Mn2CoAl3 intermetallic [P4/mmm], neutral Co monovacancy, supercell size: 24 atoms
functional: r2SCAN meta-GGA
D(E) averaged from about 0.4 eV below to about 0.4 eV above EF: 0.487 states/eV per atom
spin polarisation near the Fermi level: -25.99 %
net spin magnetisation per cell: 21.8 μB
maximum local spin moment: 2.980 μB

Y2Rh3Ge [R-3m]
functional: rMS-RPBEl
D(E) averaged from about 0.4 eV below to about 0.4 eV above EF: 0.524 states/eV per atom